Computed values

Compound & Space group & Case & Theory & Remark & Result \\
\hline
nickel monosilicide & Pnma & random distribution of Zr on the Si sublattice, 12.0 per 100 lattice sites, or 24% of the Si sites & r2SCAN on PBEsol geometries & the lattice partly rebuilt itself on relaxing; a cell changed shape, which a film might not allow; not fully relaxed & approximate Ni share of the projected DOS at the Fermi level 73 %; approximate Si share of the projected DOS at the Fermi level 10 %; approximate Zr share of the projected DOS at the Fermi level 18 % \\
Ta & Im-3m & randomly placed Cu atoms on Ta sites, 6.0 per 100 lattice sites & r2SCAN on PBEsol geometries & - & approximate Ta share of the projected DOS at the Fermi level 98 %; approximate Cu share of the projected DOS at the Fermi level 2 % \\